First-principles data

## bare Ir(111) surface, surface Ir atom (bonded to 9 Ir, and to N of the adsorbate; 0.1 Å above the adsorbate-free surface's top heavy atom; one of 2 alike) beside the adsorbed product of the step SiMe3* → SiMe2* + Me* (earlier: SiMe3(NMe2) dissociates at its bond to NMe2), surface coverage 0.98 nm⁻²
r2SCAN on r2SCAN+rVV10 geometries results
remark: the product may have lower forms
Bader charge of Ir (ground state): 0.12 e
Bader charge of Ir (with the core hole, counting its charge): -0.04 e